Calculated properties

Within DFT-PBE, bcc Fe (Im-3m) (started as bcc) (remark: doubtful) is found to have a structural energy difference ΔE relative to the hcp phase of -87.69 meV/atom.